Computed values

Q: What does r2SCAN molecular dynamics give for the recoil ejection of GeCl from the surface of Si$_{0.5}$Ge$_{0.5}$(100)-2×1 passivated with one chlorine atom per dimer atom (kick along the outward normal to the group GeCl as a whole, which has 2 Ge-Ge and 1 Ge-Si bonds to the surface and whose Ge lies 2.05 Å below the highest atom, 1.22 nm² cell at 0 K, one trajectory after a recoil of 7.011 eV)?
A: The force pulling the GeCl back (at 15.48 fs) is 2.91 eV/Å, the force pulling the GeCl back (at 31.81 fs) is 3.81 eV/Å, the force pulling the GeCl back (at 50.45 fs) is 1.97 eV/Å, the force pulling the GeCl back (at 76.58 fs) is 1.02 eV/Å, the force pulling the GeCl back (at 100.43 fs) is 0.99 eV/Å and the force pulling the GeCl back (at 132.23 fs) is 0.93 eV/Å.